DFT results

Q: What does HSE06 give for LiCu3S2 in R3m?
A: The volume per atom is 14.5 Å^3/atom.

Q: What does phonons alone in r²SCAN, at 300 K give for PdAl in P213?
A: The electron λ_mfp (300 K, r2SCAN) is 15.2 nm.

Q: What does HSE06 give for CuBSe2 in P-4m2, #115?
A: The calculated min. direct gap is 1.44 eV, the crystal density is 5.65 g cm⁻³ and the ΔE vs. competing phases is 106 meV/atom.

Task: estimate the an independent-particle absorption spectrum (r²SCAN+rVV10, shifted to HSE06's gap) result for Cs2Re2S5 in R-3c, #167.
Answer: optical anisotropy Δn (589 nm) 0.078, n at 589 nm 2.71 and calculated energy of the absorption threshold above the fundamental gap 0.11 eV

Q: What does r²SCAN+rVV10 give for InGeS3 in R-3?
A: The electron effective mass for density of states calculations is 0.22 m_e, the m*_e along the lightest axis is 0.19 m_e, the largest principal value of the conduction-band effective mass tensor is 0.35 m_e, the energy separation to the next conduction band at the CBM is 1.20 eV, the hole density-of-states effective mass is 1.99 m_e and the minimum eigenvalue of the hole effective-mass tensor is 0.84 m_e.

Q: What does r2SCAN give for YTiNbO6 in P2_12_12_1, #19?
A: The crystal density is 5.13 g cm⁻³, the ΔE vs. competing phases is 13 meV/atom and the atomization energy per atom is 6.99 eV atom⁻¹.

Task: estimate the r2SCAN result for SbOBr in P4/nmm, #129.
Answer: crystal density 5.80 g cm⁻³ and atomization energy per atom 3.29 eV atom⁻¹

Task: estimate the G0W0 with spin-orbit coupling result for LiSbP2Se6 in P21.
Answer: calculated E_gap 2.38 eV